Simulation summary

GeSi2O6 in C222, +1.5% uniaxial strain along [010] by PET-OMAD-S (machine-learned potential) → volume per atom 15 Å³ per atom
PbZnTe₂ in R3̄m, on the lattice of SnZnTe2 by TPSS → N(E) within ~0.2 eV of EF 0.158 states/eV per atom, mean Fermi velocity ⟨vF⟩ 5.837 10⁵ m/s
NaLaTi₂O₆ in Fm3̄m by GGA-PBE → calculated lowest direct band-gap energy E_dir 1.777 eV
Co₂NiSi₆ in I4/mmm, +2% uniaxial strain along [100] by MACE-MPA-0 (machine-learned potential) (remark: without LO-TO splitting) → highest Γ-point phonon frequency 366 cm⁻¹
CoCuAl in F4̄3m, +1.5% biaxial strain in the (111) plane, other dimensions held by GGA-PBEsol → N(E) within ~0.2 eV of EF 1.170 states/eV per atom, mean Fermi velocity ⟨vF⟩ 2.391 10⁵ m/s, spin polarization around the Fermi energy -50.72 %, largest local spin magnetic moment μ_spin 0.881 μ_B
Sn₇ZnO₈ in Cm by rev-vdW-DF2 → mh* (harmonic average over directions) 2.419 m0
Ru₂CoPdSi₈ in R3m, at 3 GPa by GGA-PBEsol → N(E) within ~0.4 eV of EF 0.355 states/eV per atom
Cu₃Pd₅ in I4/mmm, on the lattice of Cu3Ni5 by r²SCAN → N(E) within ~0.2 eV of EF 0.559 states/eV per atom